Computed values

Within PET-OMat-S (machine-learned potential), TaW5Nb2 (space group I4/mmm) is found to have a shear modulus (VRH average) of 83.30 GPa, a VRH Young's modulus of 224.7 GPa, an elastic stiffness coefficient c11 of 382.0 GPa, an elastic stiffness coefficient c12 of 181.0 GPa, an elastic stiffness coefficient c13 of 181.7 GPa and an elastic stiffness coefficient c33 of 380.2 GPa.

CuInAl3GaO8 (space group R3m) was studied in M06, where its calculated VBM–CBM gap equals 2.19 eV.

NaClF2 (space group P63/mmc) was studied in GGA-PBEsol, where its V/N equals 17.1 Å³/atom.

Within vdW-DF2, La2In2TeSe3 (space group Pm) is found to have a calculated VBM–CBM gap of 0.17 eV.

ZrW2Si6 (space group C222) was studied in HSE (remark: doubtful: the average over energy may be far from the value at the Fermi level itself, and can even change the other way), where its density of states N(E) averaged over approximately EF ± 0.2 eV equals 0.147 states/eV per atom.

Within GGA-PBEsol, VNbWP3 (space group R3) is found to have a density of states N(E) averaged over approximately EF ± 0.4 eV of 0.436 states/eV per atom and a Γ-point frequency of the computational cell's topmost phonon branch of 450.8 cm-1.

Pb4Cd2S3Se3 (space group C2/m) (+2.25% strain applied along the [010] axis) was studied in GGA-PBEsol, where its V/N equals 25.2 Å³/atom.

TaRh2In (space group Fm-3m) was studied in HSE, where its enthalpy of formation equals -0.59 eV atom⁻¹.

Within GGA-PBEsol, ZnCdH2O2F2 (space group Pm) is found to have a direction-averaged hole mass mh (harmonic mean) of 1.574 m0, a shear modulus (VRH average) of 22.41 GPa, a VRH Young's modulus of 62.48 GPa, a Poisson's ratio from the Hill-averaged bulk and shear moduli of 0.394 and an isotropic aggregate VP of 4.998 km s⁻¹.

Within vdW-DF3-opt1, Ca2PtGaN (space group P4/mmm) is found to have a calculated VBM–CBM gap of 0.00 eV.

Within r²SCAN, Ag4SiGeSe6 (space group Cm) is found to have a crystal density of 5.518 g/cm^3, a nearest-neighbor distance averaged over all atoms of 2.415 Å, a lattice constant a of 7.402 Å, a b-axis lattice constant of 12.21 Å, a c lattice constant of 7.404 Å and a lattice angle β of the conventional cell of 115.2 deg.

Within optB88-vdW, Ti2NbAl2 (space group Amm2) (in the unit cell of Ti2VAl2) is found to have a density of states N(E) averaged over approximately EF ± 0.2 eV of 0.853 states/eV per atom.